According to r2SCAN+rVV10, demicheleite-(Br) (BiSBr) (Pnma) has a computed Kane energy of the transition across the least direct gap of 0.98 eV and a computed height of the onset of absorption above the band gap of 0.09 eV. According to r2SCAN, orthorhombic Ba₂Mn₂SbAsF₂ (Pmma) has a holes' distance to the next band at their edge of 0.01 eV, an electrons' least distance to the next band, among the states near their edge of 0.00 eV and a holes' least distance to the next band, among the states near their edge of 0.00 eV. According to LDA, monoclinic VO₂F (vanadium dioxyfluoride) (Cc) has a volume of 11.4 Å³ per atom. According to r2SCAN+rVV10, YRh3Si2 (P6/mmm) has a computed band gap of 0.00 eV. According to rev-vdW-DF2, orthorhombic ThSnTe₄ (Cmc2₁) has a density of 6.77 g/cm³ and an energy above competing phases of 43 meV/atom. According to r2SCAN, LiRuRhGe (F-43m) has a volume of 12.6 Å³ per atom. According to HSE06, rhombohedral CaC₂O₂N₂ (calcium cyanate) (R3c) has an energy of formation of -1.28 eV per atom. According to linear response in PBEsol, cubic Zn₃Al (Pm-3m) has an electron-phonon coupling λ of 0.48. According to r2SCAN, TiNb2Re (Fm-3m) has a volume of 16.6 Å³ per atom. At the r2SCAN+rVV10 level, trigonal In₉Ta₄F₂₄ (P-3) (NM calculation) shows a volume of 18.5 Å³ per atom. According to r2SCAN, tetragonal NaReO₄ (sodium perrhenate) (I-42m) has an electronic permittivity of 2.80, a lowest optical vibration of 133 cm⁻¹, a highest vibration at Γ, with the longitudinal shift of 985 cm⁻¹ and a frequency of Na in step with its own copies of 149 cm⁻¹. At the r2SCAN level, cubic Li₂MgSb (F-43m) shows a density of 3.23 g/cm³, an energy above competing phases of 282 meV/atom, a cohesive energy of 2.20 eV/atom and a states at Fermi level of 0.31 per eV per atom.